r2SCAN run on Al in Fm-3m, N-N pair (interstitial N), 108-site supercell (remark: not checked against measurements; the interaction reaches far, so further shells and periodic images may matter) finished: binding energy (of the most stable configuration found, positive if they attract) = 0.367 eV
HSE06+rVV10 on r2SCAN+rVV10 geometries run on Zn adatom on freestanding h-BN monolayer with one B vacancy and 3 O substituents on its rim (remark: the same calculation in r2SCAN+rVV10 missed its lab check) finished: binding energy (at its deepest site, against the free atom, positive if bound) = 0.15 eV, energy relative to the free atom (at the transition state for passing through) = 5.13 eV, energy relative to an adatom on the pristine sheet (at its deepest site) = -0.01 eV, energy relative to an adatom on the pristine sheet (at the transition state for passing through) = 5.27 eV
RPBE on r2SCAN+rVV10 geometries run on one Cr atom on free-standing monolayer h-BN with a four-atom hole (one B and its three neighbours) (remark: the same calculation in r2SCAN+rVV10 missed its lab check) finished: binding energy (at its deepest site, against the free atom, positive if bound) = 1.03 eV, energy relative to an adatom on the pristine sheet (at its deepest site) = -1.16 eV
HSE06+rVV10 on r2SCAN+rVV10 geometries run on Fe adatom on free-standing O-doped 1H-MoSe2 monolayer (one upper-face Se replaced by O) (remark: the same calculation in r2SCAN+rVV10 missed its lab check) finished: binding energy (at its deepest site, against the free atom, positive if bound) = 1.37 eV, energy relative to the free atom (at the transition state for passing through) = 0.21 eV, energy relative to an adatom on the pristine sheet (at its deepest site) = -0.64 eV, energy relative to an adatom on the pristine sheet (at the transition state for passing through) = 0.94 eV
RPBE on rescaled r2SCAN geometries run on iridium in Fm-3m, No. 225, Al_Ir + N_i defect complex, 3.24 Å pair in a 108-site cell, 2 host atoms common to both first shells, N–Ir coordination number 4 (remark: not checked against measurements; the interaction reaches far, so further shells and periodic images may matter) finished: binding energy (positive if they attract) = 0.000 eV
RPBE on r2SCAN+rVV10 geometries run on Mg single atom on defective free-standing 1H-MoSe2 monolayer with a seven-atom vacancy (1 Mo + its 6 Se neighbours) (remark: the same calculation in r2SCAN+rVV10 missed its lab check; the empty opening is metastable) finished: binding energy (at its deepest site, against the free atom, positive if bound) = 3.44 eV, energy relative to an adatom on the pristine sheet (at its deepest site) = -3.43 eV
HSE06+rVV10 on r2SCAN+rVV10 geometries run on one Au atom on free-standing pristine monolayer 1H-MoS2, at 4% biaxial tension (remark: the same calculation in r2SCAN+rVV10 missed its lab check) finished: binding energy (at its deepest site, against the free atom, positive if bound) = 0.83 eV, energy relative to the free atom (at the transition state for passing through) = 1.48 eV
r2SCAN run on Cu in Fm-3m, Al-P pair (Al on Cu's site and P on Cu's site), 108-site supercell, 4.40 Å apart, on lattice sites 4.37 Å apart, sharing 2 host neighbours (remark: this method missed its lab check on indium's pairs in Cu and Ag; may not be converged with the k-mesh) finished: binding energy (positive if they attract) = -0.004 eV
rev-vdW-DF2 on r2SCAN+rVV10 geometries run on one Mo atom on substrate-free graphene with a hexagonal six-atom vacancy whose 6 undercoordinated edge atoms are exchanged for N (remark: the same calculation in r2SCAN+rVV10 missed its lab check) finished: binding energy (at its deepest site, against the free atom, positive if bound) = 5.35 eV, energy relative to an adatom on the pristine sheet (at its deepest site) = -5.00 eV
HSE06+rVV10 on r2SCAN+rVV10 geometries run on one Cu atom on free-standing monolayer 1H-MoS2 with two neighbouring empty S columns (remark: the same calculation in r2SCAN+rVV10 missed its lab check; a lower state that displaces an atom of the sheet isn't counted) finished: binding energy (at its deepest site, against the free atom, positive if bound) = 3.35 eV, energy relative to an adatom on the pristine sheet (at its deepest site) = -1.98 eV
rev-vdW-DF2 on r2SCAN+rVV10 geometries run on single Ni atom on freestanding 1H-WSe2 monolayer with an Se divacancy formed by removing the top and bottom Se atoms of one column (remark: the same calculation in r2SCAN+rVV10 missed its lab check) finished: binding energy (at its deepest site, against the free atom, positive if bound) = 4.15 eV, energy relative to the free atom (at the transition state for passing through) = -2.22 eV, energy relative to an adatom on the pristine sheet (at its deepest site) = -1.37 eV, energy relative to an adatom on the pristine sheet (at the transition state for passing through) = 0.56 eV
rev-vdW-DF2 on r2SCAN+rVV10 geometries run on one W atom on free-standing monolayer 1H-MoS2 with one S vacancy in the upper face, at 6% biaxial tension (remark: the same calculation in r2SCAN+rVV10 missed its lab check) finished: binding energy (at its deepest site, against the free atom, positive if bound) = 6.99 eV, energy relative to the free atom (at the transition state for passing through) = -5.78 eV, energy relative to an adatom on the pristine sheet (at its deepest site) = -0.92 eV, energy relative to an adatom on the pristine sheet (at the transition state for passing through) = 0.29 eV
RPBE on r2SCAN+rVV10 geometries run on one Pd atom on free-standing pristine graphene (remark: the same calculation in r2SCAN+rVV10 missed its lab check) finished: binding energy (at its deepest site, against the free atom, positive if bound) = 0.65 eV, energy relative to the free atom (at the transition state for passing through) = 9.07 eV
RPBE on r2SCAN+rVV10 geometries run on one V adatom on free-standing monolayer 1H-MoS2 with a 21.8° pentagon-heptagon tilt boundary containing S-S bonds (remark: the same calculation in r2SCAN+rVV10 missed its lab check) finished: binding energy (at its deepest site, against the free atom, positive if bound) = 6.21 eV, energy relative to the free atom (at the transition state for passing through) = -4.16 eV, energy relative to an adatom on the pristine sheet (at its deepest site) = -4.19 eV, energy relative to an adatom on the pristine sheet (at the transition state for passing through) = -2.14 eV
r2SCAN+rVV10 run on one Na atom on free-standing monolayer 1H-WSe2 with a vacancy of one W and all its six Se neighbours (remark: this method missed its lab check; the empty opening is metastable) finished: binding energy (at its deepest site, against the free atom, positive if bound) = 3.17 eV, energy relative to the free atom (at the transition state for passing through) = -2.89 eV, energy relative to bulk Na (at its deepest site) = -2.04 eV, energy relative to bulk Na (at the transition state for passing through) = -1.76 eV, energy relative to an adatom on the pristine sheet (at its deepest site) = -2.37 eV, energy relative to an adatom on the pristine sheet (at the transition state for passing through) = -2.09 eV
HSE06+rVV10 on r2SCAN+rVV10 geometries run on single In atom on freestanding graphene with a four-atom vacancy (one C atom and its three neighbours missing) (remark: the same calculation in r2SCAN+rVV10 missed its lab check) finished: binding energy (at its deepest site, against the free atom, positive if bound) = 2.54 eV, energy relative to an adatom on the pristine sheet (at its deepest site) = -1.60 eV